Computed values

oxidation of the Ge–Si bond in the SiGe cluster model GeH2(SiH3)-SiH3 by H2O2 in aqueous solution, 4 additional explicit water molecules, 1 M etchant, stepwise oxidation / LC-ωPBE-D3(BJ)/SMD//B3LYP-D4 (remark: this method missed its lab check; no saddle was found, so a constrained structure stands in for it) / Gibbs energy of the first transition state relative to the separated reactants (Si-O forms, 25 °C): 106.2 kJ/mol
hydrolytic Si–O scission aided by NH3(aq) in the Si(CH3)2(OH)-OSiH3 cluster representing a low-k SiCOH dielectric, microsolvated by 3 extra waters, 1 mol/L etchant, associative route / ωB97M-V/SMD//B3LYP-D4 (remark: this method missed its lab check; in ωB97M-V/SMD it lies below a neighboring minimum, so is no barrier from that side) / Gibbs energy of the first transition state relative to the separated reactants (Si-O forms and H transfer, 25 °C): 79.8 kJ/mol
aqueous cleavage of the Hf-O bond in Hf(OH)3-OZr(OH)3 (cluster model of doped or mixed HfO2) by HF2⁻, 3 added explicit waters, c(etchant) = 1 mol/L, via initial addition of the new group to the metal / r2SCAN-D4/SMD//B3LYP-D4 (remark: this method missed its lab check; includes the metal's uptake of water; the metal may hold too few waters; forms with a further bridge, which can be much lower, were left out) / Gibbs energy of the first transition state relative to the separated reactants (Hf-F forms and H transfer, 25 °C): -58.9 kJ/mol / Gibbs energy of the first intermediate relative to the separated reactants (with the bond whole and a new group other than water on the metal, 25 °C): -128.4 kJ/mol / Gibbs energy of the second transition state relative to the separated reactants (Hf-F forms, 25 °C): -97.9 kJ/mol / Gibbs energy of the second intermediate relative to the separated reactants (with the bond whole and a new group other than water on the metal, 25 °C): -163.9 kJ/mol / Gibbs energy of the third transition state relative to the separated reactants (Hf-O breaks, 25 °C): -115.1 kJ/mol
Si-Br cleavage reaction between the HF2⁻ anion and halogen-etched silicon in aqueous media (cluster model: Si(SiH3)3-Br), with 1 more explicit water and 1 M etchant, adduct-forming associative path / LC-ωPBE-D3(BJ)/SMD//B3LYP-D4 (remark: this method missed its lab check; no saddle was found, so a constrained structure stands in for it; in ωB97M-V/SMD it lies below a neighboring minimum, so is no barrier from that side; with so few waters the separated reactants lie too high, so the etchant seems too reactive) / Gibbs energy of the first transition state relative to the separated reactants (Si-F forms, 25 °C): 32.5 kJ/mol